Crystal & Symmetry & System & Functional & Remark & Result \\
\hline
adsorbed atomic Cl on Si-terminated, (112)-oriented tetragonal MoSi2 predosed with N to a coverage of 7.3 × 10¹⁴ atoms/cm² & - & supercell area of 1.24 nm² & rev-vdW-DF2 & the surface itself rearranges; the layer has a lower arrangement that the search missed; may include a further rebuilding of the surface & net Bader charge of the adsorbate -0.73 e; adsorption-induced work function change 0.29 eV; harmonic ν_max of the adsorbate 340 cm-1 \\
product complex (PC) for the silylation Co(CH2CHCH2)(CO)3(g) + Si2H6(g) → Co(SiH3)(CO)3(g) + SiH3CH2CHCH2(g) & - & spin multiplicity 1 & ωB97X-D3(BJ) & - & distance between the Si and C atoms that become bonded in the reaction 1.88 angstrom; Mayer bond order of the new Si–C bond made by the reaction 1.03 \\
gas-phase dissociation GeMeI⁻ → GeMe⁻ + I & - & - & ωB97M-V//ωB97X-D3(BJ) & not checked against measurements & fragmentation energy at 0 K 3.35 eV \\
SiBr3Cl(ads) → SiBr3(ads) + Cl(ads) on Si-terminated C54-phase TiSi2(111) & - & - & r²SCAN+rVV10//rev-vdW-DF2 & the same calculation in rev-vdW-DF2 missed its lab check & activation energy (Ea) relative to the adsorbed reactant state 0.68 eV; TS energy vs. gas-phase reactant 0.20 eV \\
Ge(111) surface with each topmost Ge atom bonded to one Cl atom & - & etch step (*Ge)3GeCl + NH3(g) → (*Ge)3Ge(NH2) + HCl(g) (NH3 replacing Cl), cell area 1.25 nm² & HSE06-D3(BJ)//r²SCAN+rVV10 & not checked against measurements; other bonds change too & reaction energy from separated reactants to separated products 0.62 eV; ΔE_rxn from isolated reactants to adsorbed products (before desorption) 0.33 eV; desorption energy of the gas-phase product 0.30 eV \\
pair of neutral Al and Ta atoms in vacuum & - & energetically lowest electronic state obtained & scalar-relativistic r²SCAN & - & energy of the next electron configuration found above the lowest at 0.4 Å separation 0.53 eV; energy of the next electron configuration found above the lowest at 0.45 Å separation 0.23 eV; energy of the next electron configuration found above the lowest at 0.5 Å separation 0.26 eV; energy of the next electron configuration found above the lowest at 0.9 Å separation 0.42 eV; energy of the next electron configuration found above the lowest at 1 Å separation 0.21 eV; energy of the next electron configuration found above the lowest at 1.1 Å separation 0.58 eV \\
CH2CH(ads) → C2H2(ads) + H(ads) on the Pt(111) surface & - & - & RPBE//rev-vdW-DF2 & - & activation energy (Ea) relative to the adsorbed reactant state 0.89 eV \\
SiGe (F-43m) with Al on 0.926% of the Si sites (2.2×10²⁰ cm⁻³) & - & ordered alloy, periodic array of neutral dopants, at the undoped r2SCAN lattice, no spin-orbit coupling & r²SCAN & not checked against measurements & dopant-induced VB edge shift (host-core reference) 0.037 eV; spectral weight retained by the valence band edge 98 %; atom-projected weight of Al at the valence band edge EV 0.8 %; EC(doped) − EC(undoped) with the host cores aligned 0.016 eV; Bloch character retained by the conduction band edge 99 %; Al contribution to the conduction band minimum 0.2 % \\
Ca-substituted Ruddlesden-Popper Sr3Ti2O7 (2 Ca on Sr sites per 2 f.u.) & - & lowest arrangement found, stress-free, space group Cc & HSE06 on r²SCAN+rVV10 geometries & not checked against measurements & calculated band gap 3.55 eV \\
HfSiO4 & I41/amd & vacancy of O, net spin 0 μB at charge +2 and 1 μB at charge +1 & HISS & one charge is never the lowest (negative U); such values missed their lab check & energy released on relaxing charge state +2 from the equilibrium geometry of charge state +1 to its own 2.88 eV; energy released on relaxing charge state +1 from the equilibrium geometry of charge state +2 to its own 2.22 eV \\
amorphous InGaZnO4 of low density (5.53 g/cm³) & - & O atom (bonded to 1 In and 3 Zn at 2.00 to 2.14 Å), defect-free, quenched sample 1 & r²SCAN & such values missed their lab check; a learned potential made the glass & C_Q(¹⁷O) 3.13 MHz; quadrupolar asymmetry parameter ηQ 0.53 \\
an adlayer of (CH3)3CN on Si-terminated Mo5Si3(110) & - & 1.68 nm² cell & rev-vdW-DF2 & the surface itself rearranges; at best metastable in rev-vdW-DF2; a forced packing, past saturation & work function of the adsorbate-covered surface at 5.4 per nm² 3.61 eV; average QTAIM (Bader) charge per adsorbate at 5.4 nm⁻² -1.27 e \\
one Mg atom on free-standing graphene with a divacancy whose 4 rim atoms are replaced by N & - & - & r²SCAN+rVV10 & not checked against measurements; the atom falls into the opening, which then holds it; leaving the opening costs more & permeation barrier across the sheet, referenced to the landing site 0.00 eV \\
amorphous In-Ga-Zn oxide (In:Ga:Zn = 1:2:1) & - & O atom (bonded to 1 Ga and 2 Zn; 2.96 Å from the defect) at interstitial H (charge -1; as a hydroxyl; nearest metals Ga at 2.5 Å, Ga at 2.6 Å, Ga at 2.6 Å, In at 2.7 Å and Ga at 3.4 Å) & r²SCAN & such values missed their lab check; a learned potential made the glass; metals trap two of the electrons, and in HSE06 such forms are almost never as stable as charge +1; includes a lasting rearrangement of the glass & C_Q(¹⁷O) 4.97 MHz; quadrupolar asymmetry parameter ηQ 0.57 \\
amorphous Si3N4 surface with 4.3 NH2 nm⁻² and 4.3 NH nm⁻² & - & reaction WF6 → WF5* + F* at a full inhibitor layer of acetylacetone (enol) (bound by Hacac + NH2* → C5H7O2* + NH3; 3.4 per nm²), less one molecule per cell,, 10 Pa gas pressure, 1.16 nm² cell & transition-state theory on optB88-vdW//r²SCAN+rVV10 & not checked against measurements; an unconfirmed saddle; its edge-sharing tetrahedra may be unusually reactive; one patch of a glass that a learned potential made; the slab has a lower form; with estimated vibrations & decadic logarithm of the rate coefficient in s⁻¹ for reaction out of the adsorbed state at 400 °C 0.1 \\
amorphous In-Zn oxide (In:Zn = 1:1) & - & O atom (bonded to 2 In and 2 Zn; 3.74 Å from the defect) at an O vacancy (charge 0; the missing O was bonded to 3 In and 1 Zn; nearest metals In at 2.0 Å, In at 2.4 Å, Zn at 2.6 Å, In at 2.8 Å and Zn at 3.4 Å) & HSE06 on r²SCAN geometries & such values missed their lab check; a learned potential made the glass & C_Q(¹⁷O) -1.17 MHz \\
3-layer stack of GaS in AbbA BccB CbbC stacking & - & stacking order: bottom → top, anions: uppercase & rev-vdW-DF2 & not checked against measurements & difference in mean electrostatic potential at the atomic sites (layer 2 minus layer 1, counted from the bottom) -9.3 mV; difference in mean electrostatic potential at the atomic sites (layer 3 minus layer 2, counted from the bottom) -6.8 mV \\
Rh(100) slab with a single Br-for-Rh substitution at 1.8 Å depth & - & Br moves off-site on relaxation & r²SCAN+rVV10 on rescaled rev-vdW-DF2 geometries & the same calculation in rev-vdW-DF2 missed its lab check on pure metals; metastable, as the impurity lies over 1 eV lower away from the site & energy to replace one rhodium atom with bromine, referred to gaseous HBr less half a molecule of H2 and to solid rhodium 2.52 eV; seg. energy (ref. like site at depth 3.7 Å, negative favors this site) -0.80 eV \\
[Pt(SO4)(H2O)3](aq) & - & square planar, singlet, ligand bound by 1 sulfuryl O; ligand, in any protonation state: sulfate & B3LYP-D4/C-PCM with no outer waters & - & distance from the most positive H to its bonded O atom 0.976 angstrom; ZPVE 248.2 kJ/mol; coordination number of Pt 4 \\
gas-phase dissociation W(tBu)F5 → WF5 + tBu & - & - & r²SCAN-D4//ωB97X-D3(BJ) & not checked against measurements & BDE(0 K) 1.84 eV \\
gaseous c-C3F6O⁻ & - & doublet, rearranged, anion of: hexafluoropropylene oxide & ωB97X-D3(BJ) & - & least positive Hirshfeld charge at a single F center -0.22 e; Hirshfeld charge of the most positive fluorine atom -0.08 e; least positive Hirshfeld charge at a single C center -0.03 e; Hirshfeld charge of the most positive carbon atom 0.18 e; Hirshfeld charge on O -0.43 e; minimum stockholder (Hirshfeld) spin population at an individual F atom 0.01 \\
clean Si(001)-2×1 & - & band of the scissor of SiH2 bonded to two Si (mixed with the scissor of SiH2 bonded to Si; one mode per cell) at the reacting site after the step Si2H6(g) → Si2H5* + H* (at the two atoms of one dimer (bare Si and bare Si)), 2.4 nm² cell & rev-vdW-DF2 & the product may have lower forms & harmonic frequency 881 cm-1 \\
Si2H6 adsorbed on the Si-terminated HfSi(210) surface (b < c < a) & - & - & detailed balance with unit sticking on RPBE//rev-vdW-DF2 & the same calculation in rev-vdW-DF2 missed its lab check on binding energies & log10 of the desorption rate constant in s⁻¹ at 200 °C 10.7; log10 of the desorption rate constant in s⁻¹ at 300 °C 11.9; log10 of the desorption rate constant in s⁻¹ at 400 °C 12.7 \\
In-Zn-O in the amorphous phase (In:Zn at. ratio 5:1) & - & O atom (bonded to 4 In; 3.07 Å from the defect) at interstitial H (charge +1; as a hydroxyl; nearest metals In at 2.5 Å, In at 2.7 Å, In at 2.8 Å, In at 2.8 Å and In at 2.9 Å) & r²SCAN & not checked against measurements; a learned potential made the glass; without the cell's charged background, about 0.2 eV higher per unit of positive charge; with the core hole its sign may differ & initial-state O 1s core-level shift (CLS) from the mean O binding energy in the defect-free film 0.03 eV; initial-state contribution to the O 1s binding energy shift, referenced to the same atom with no defect present -0.05 eV \\
Mo(110)-(2×1)-O (θ = 1/2, 3-fold hollow sites) & - & surface Mo atom (bonded to O and 10 Mo, and to O of the adsorbate; 1.1 Å below the adsorbate-free surface's top heavy atom) beside reacted AlMe2(OiPr) (split into C4H10AlO (on Mo and O) and CH3 (on Mo)), adsorption density 0.89 nm⁻² & r²SCAN on r²SCAN+rVV10 geometries & other products may be lower & Bader effective charge of molybdenum in the ground state 0.38 e; QTAIM charge of Mo in the presence of the core hole, including the hole's charge -0.04 e \\
a-HfO2 (6.7 OH/nm²) & - & surface O atom (bonded to 2 Hf; accepting an H bond from N; 1.4 Å below the adsorbate-free surface's top heavy atom) beside reacted Hf(NMe2)4 (turned into C8H25HfN4 (with H from the slab, on Hf and O)), adsorption density 0.84 nm⁻² & HSE06 ΔSCF on r²SCAN+rVV10 geometries & its lab check passed, but had no case like this; one small patch, and a learned potential made the glass; other products may be lower & O 1s binding energy (referenced to the vacuum level of the adsorbate-free surface, calibrated to one measured line) 534.21 eV; binding energy offset of the oxygen 1s photoemission peak from the substrate's own peak -0.14 eV \\
bare Cu(111) & - & tetrakis(tert-butoxo)hafnium adsorbed on a full inhibitor layer of pyridine (bound by pyridine → C5H4N* + ½ H2; 4.7 per nm²), less one molecule per cell,, 1.48 nm² cell & transition-state theory on r²SCAN+rVV10 & not checked against measurements; with estimated vibrations & kB T² d ln k_des/dT for molecular desorption at 250 °C 0.86 eV; log₁₀ of the Arrhenius prefactor for desorption of the intact molecule, in s⁻¹, at 250 °C 20.8; log10 of the rate constant for non-dissociative desorption in s⁻¹ at 150 °C 10.6; log10 of the rate constant for non-dissociative desorption in s⁻¹ at 250 °C 12.6 \\
an extra Co atom in amorphous Si2N2O & - & mean over cells' lowest sites & PBEsol on r²SCAN geometries & not checked against measurements; a learned potential made the glass; the guest binds to a flaw of the glass in some cells; this method may prefer other sites & transition level ε(+/0) measured from the VBM 1.16 eV; transition level ε(0/-) measured from the VBM 2.13 eV \\
amorphous In-Zn oxide (In:Zn = 1:3) & - & In atom (bonded to 5 O; 2.57 Å from the defect) at an O vacancy (charge +2; the missing O was bonded to 2 In and 2 Zn; nearest metals Zn at 1.8 Å, Zn at 2.4 Å, In at 2.6 Å, Zn at 2.6 Å and In at 2.7 Å) & HSE06 on r²SCAN geometries & such values missed their lab check, which had only other elements; a learned potential made the glass; the sign means little, as η is near 1 & ¹¹⁵In C_Q 126 MHz \\
the reaction Mo(NH)Cl* + H* → Mo(NH)* + HCl* on Mo/N-terminated β-Mo2N(001) & - & - & RPBE//rev-vdW-DF2 & this method puts whole depositions too far uphill; the program warned about an electronic state & reaction energy with each species adsorbed separately 2.76 eV \\
silicon dangling bond back-bonded to three oxygen atoms near the interface of SiO2 with Si0.75Ge0.25(110) coherently strained to Si & - & 4.3 Å into the amorphous SiO2 from interface 2, total charge 0, reaction: Si• + NH3 → Si-NH2 + H & RPBE & one path at one site in one model; the bonds that change differ from those named; an end point may not be fully relaxed; the products have a lower arrangement; not checked against measurements & reverse barrier 0.15 eV \\
Si44O66 model of amorphous SiOₓ with x = 1.5 & - & reaction Si-O + H2O → Si-OH + H-O of one molecule with one Si-O bond, for one 1.63 Å Si–O bond selected for low product energy, attacked Si coordinated by 4 O, leaving O by 2 Si, Si–O–Si angle 153° & transition-state theory on r²SCAN+rVV10 & not checked against measurements; the glass is a bond-switching model; may be several orders of magnitude too high; no tunnelling or back reaction & lg k at 25 °C (rate constant k in s⁻¹, reactant molecule already beside the bond) -11.4; decadic logarithm of the rate in s⁻¹, normalised per bond, with the dissolved molecules in equilibrium with 1 bar of gas at 25 °C -11.4 \\